Computed values

Compound	Space group	Functional	Result
Y2Pd6Sb3	P-62m, #189	r²SCAN	minimum palladium–antimony bond distance d_min 2.55 Å; minimum yttrium–palladium bond distance d_min 3.16 Å
LaB	Cmcm	r²SCAN+rVV10	average Bader volume of La 30.6 Å³; average Bader volume of B 13.7 Å³
MgZn	Cmcm	r²SCAN	bulk modulus B_0 57 GPa
C7H3NO4Zn	Pna21, #33	HSE	calculated E_g^dir 4.64 eV; calculated E_g^SOC 4.64 eV
Ru2AlB2	I4/mmm, #139	r²SCAN	L* 69; CIELAB a* (+ red, − green) -6; color parameter b* -6; C*_ab 9
YMnFeB2	I-4m2, #119	r²SCAN	bulk modulus B_0 126 GPa
BaH4I2O10·2H2O	C2/c, #15	r²SCAN	average Bader charge of Ba 1.73 e; average Bader charge of H 0.64 e; average Bader charge of I 3.59 e; average Bader charge of O -1.17 e
Cs3PdH5	P4/mbm	r²SCAN	shear modulus of elasticity 5.6 GPa; Young's modulus E 14.8 GPa; Poisson's coefficient ν 0.32; mass per unit volume 4.05 g/cc; bulk modulus (K) 13.6 GPa; A_U 1.3
Bi4CoAl7O18	P2, #3	HSE	calculated E_g^dir 3.93 eV; calculated E_g^SOC 3.74 eV
Y3MgNi2	P4/mmm, #123	r²SCAN	minimum yttrium–nickel bond distance d_min 2.88 Å; shortest Mg–Mg bond length 3.40 Å
Na3Ni(AsO4)(CO3)	P21/m, #11	r²SCAN+U	volume 11.9 Å^3/atom
Ni2Cu	I4/mmm	r²SCAN	shear modulus of elasticity 86.7 GPa; Young's modulus E 227 GPa; Poisson's coefficient ν 0.31; mass per unit volume 9.26 g/cc; bulk modulus (K) 198 GPa; A_U 0.94
RbPbIBr2	P4/mbm	r²SCAN+rVV10	E above hull 41 meV per atom; cohesive energy per atom 2.98 eV per atom; mass per unit volume 4.78 g/cc; ΔH_f (incl. SOC) -1.258 eV per atom
NiAl12	Im-3, #204	r²SCAN	average Bader volume of Ni 20.1 Å³; average Bader volume of Al 15.5 Å³
Bi2Sb2S3	R-3m, #166	r²SCAN+rVV10	bulk modulus B_0 36 GPa
Ta2MnSi3	P63/mmc, #194	r²SCAN	mean local plus induced spin moment per Mn atom 1.04 μ_B